| compound | system | functional | remark | 3rd shortest Al–Si distance, counting neighbors of Al and of its unrelaxed position [Å] | k_stretch(Al–Si) for the 3rd closest Si to Al among those adjacent to it or to its initial site [eV/Å²] | aluminum–silicon separation for the 4th closest Si in the combined coordination environment of Al and its unrelaxed site [Å] | k_stretch(Al–Si) for the 4th closest Si to Al among those adjacent to it or to its initial site [eV/Å²] |
|---|---|---|---|---|---|---|---|
| 4H-SiC | Al(C), 4H, Al displaced from the h C lattice site, +3 charge state, 2 unpaired electrons, looks like an interstitial adjacent to a vacancy | GGA-PBEsol | its small supercell probably lowers the symmetry; from a small supercell, whose images affect the defect strongly | 2.31 | 9.1 | 3.53 | 1.3 |